Calculated properties

orthorhombic Sn2KSiP3 (#26)
functional: r²SCAN
remark: doubtful: it includes the strain energy of another functional's geometry
energy of mixing from KSn3P3 and KSi3P3 in the Pnma structure: 38.35 meV/atom